First-principles data

Formula	Space group	Case	Functional	Volume [Å^3/atom]
HfS8Zr3	P-4m2	-	GFN1-xTB (tight binding)	21.0
CLLC (Cs2LiLaCl6)	P4/mmm	-3% biaxial strain in the (001) plane	PBE	31.0